According to HSE, Ga4Al3NAs6 in R3m has a computed bandgap energy of 0.41 eV. According to r2SCAN+D3(BJ), LaLuSi2 in Amm2 has a computed bandgap energy of 0.00 eV.